Computed values

Compound  Space group  Case  Theory  Remark  Result
HfTaN2  Amm2  -  PBEsol  -  N(E) within ~0.4 eV of E_F 0.317 states/eV per atom
TiW2MoS8  P3m1  [11-20] axis strained uniaxially by -1.5%  LDA  doubtful: the average over energy may be far from the value at the Fermi level itself, and can even change the other way  N(E) within ~0.4 eV of E_F 0.141 states/eV per atom
Ti3ReTe8  P-6m2  P = 0.5 GPa  vdW-DF  -  N(E) within ~0.4 eV of E_F 0.550 states/eV per atom
Ag5In3Bi4  Pmm2  in the Ag5In3Sb4 lattice  revPBE+D3(BJ)  -  N(E) within ~0.4 eV of E_F 0.372 states/eV per atom
simple cubic germanium  -  -  r2SCAN  -  N(E) within ~0.4 eV of E_F 0.444 states/eV per atom
Zr3CN2  C2/m  -  r2SCAN  -  N(E) within ~0.4 eV of E_F 0.263 states/eV per atom; relative energy vs. the C2/m ordering with 50% heteroatomic pairs -3.388 meV per atom
V2MoS6  P42/mnm  -  LDA+U  -  N(E) within ~0.4 eV of E_F 0.660 states/eV per atom
FeCoO2  P3m1  -  vdW-DF-C09  -  N(E) within ~0.4 eV of E_F 1.065 states/eV per atom; spin polarization ratio near the Fermi energy -66.29 %; largest single-site spin moment (m_max) 3.620 μ_B
MgCo3O4  P2/m  -3.6% strain along [010], no Poisson relaxation  PBEsol  -  N(E) within ~0.4 eV of E_F 0.669 states/eV per atom; largest single-site spin moment (m_max) 2.324 μ_B; strain energy 11.12 meV per atom; uniaxial normal stress (compression negative) -11.77 GPa
Cr5B3  I4/mcm  [001] axis strained uniaxially by -2.4%  PBEsol  -  N(E) within ~0.4 eV of E_F 0.758 states/eV per atom
Hf2Co12P7  P-6  ferromagnetic (0001) sheets with alternating magnetization  PBEsol  -  N(E) within ~0.4 eV of E_F 0.752 states/eV per atom; spin polarization ratio near the Fermi energy -14.04 %; largest single-site spin moment (m_max) 0.612 μ_B; total energy with respect to the ferromagnetically initialised solution 0.00 meV per Co atom
GaScBAs3  P63mc  -  PBE+D3(BJ)  -  N(E) within ~0.4 eV of E_F 0.465 states/eV per atom